Computed values

According to r²SCAN, Al3FeY3Si2 in P-62m has an average volume per atom of 19.1 Å³/atom.